| Formula | Symmetry | System | expt. | Method | Remark | Result |
|---|---|---|---|---|---|---|
| Ga2AlP2As | I-4m2, tetragonal | pressurized to 2 GPa | - | DFT-HSE06 | - | calculated direct gap E_g,dir 2.321 eV |
| Ti4Pt4In2BiSb | I-4, tetragonal | ε_[110] = +1.5%, uniaxial | - | DFT-r2SCAN | - | volume 20.2 Å³ per atom |
| B2 CoAl | Pm-3m | +2.4% shear strain between [110] and [001] | - | rSCAN | - | density of states N(E) averaged over approximately E_F ± 0.2 eV 0.406 states/eV per atom; average band velocity magnitude at E_F 3.108 10⁵ m/s; strain energy 3.746 meV/atom; shear stress 3.825 GPa |
| titanium iridium phosphide TiIrP | P-62m, hexagonal | - | - | DFT-PBEsol | - | shear modulus (VRH average) 100.5 GPa; E_VRH 265.0 GPa; c11 416.9 GPa; c12 185.2 GPa; c13 171.1 GPa; c33 327.4 GPa |
| cadmium mercury telluride CdHg5Te6 | P3m1, trigonal | ε_[0001] = -0.8%, uniaxial | - | DFT-HSE06 | - | volume 35.2 Å³ per atom |
| NiAs-type TiSe | P63/mmc, hexagonal | - | - | rVV10 | - | density of states N(E) averaged over approximately E_F ± 0.2 eV 0.696 states/eV per atom; average band velocity magnitude at E_F 2.239 10⁵ m/s |
| intermetallic CrRu5 | Cmmm, orthorhombic | - | - | PET-OMat-S (machine-learned potential) | - | minimum optical phonon frequency ω_min at the Γ point (imaginary modes negative) 84.05 1/cm |
| L21 TiRu2Al | - | - | - | DFT-r2SCAN | without LO-TO splitting | highest-frequency Γ mode without LO–TO splitting 330 1/cm |
| strontium copper silver arsenide Sr3Cu2AgAs3 | R32, rhombohedral | - | - | PET-OMat-S (machine-learned potential) | - | transverse sound velocity v_t of the polycrystalline aggregate 2.385 km s⁻¹; Θ_D (elastic) 273.7 K |
| intermetallic MgPdZn2 | P4/mmm, tetragonal | - | - | DFT-HSE06 | - | compression modulus 92 GPa |
| W4Se5STe2 | Cm, monoclinic | - | - | r2SCAN+rVV10 | - | calculated density 9.032 g cm⁻³; nearest-neighbor distance averaged over all atoms 2.532 angstrom; unit-cell parameter a 27.61 angstrom; lattice parameter b 3.338 angstrom; unit-cell parameter c 5.768 angstrom; β (conventional cell) 101.3 deg |
| Li2GaO2F | P-3m1 | on the lattice of Li2AlO2F | - | DFT-r2SCAN | - | calculated VBM–CBM gap 5.98 eV |
| intermetallic Mg5Pd | P4/mmm, tetragonal | - | - | DFT-HSE06 | - | volume 20.5 Å³ per atom |
| intermetallic Ta4Nb3 | P6/mmm, hexagonal | - | - | DFT-HSE06 | - | volume 18.4 Å³ per atom |
| intermetallic Zr2ZnAl3 | R-3m, rhombohedral | - | - | DFT-r2SCAN | - | density of states N(E) averaged over approximately E_F ± 0.2 eV 0.453 states/eV per atom; ħω_p (directional average) 2.737 eV; Drude plasma frequency for light polarized in the basal plane 2.791 eV; unscreened plasma frequency along c 2.627 eV; product of resistivity and electron mean free path, averaged over directions 24.12 10⁻¹⁶ Ω m²; ρλ figure of merit for basal-plane transport 23.31 10⁻¹⁶ Ω m² |
| MnNb2O6 | C2/m | - | MnNb2O6 (columbite, Pbcn): density 5.26 g/cm³ (pycnometry) | DFT-r2SCAN | - | calculated density 4.911 g cm⁻³; nearest-neighbor distance averaged over all atoms 1.881 angstrom; unit-cell parameter a 9.890 angstrom; lattice parameter b 3.767 angstrom; avg. NN distance at the Nb site (4 neighbors) 1.901 angstrom |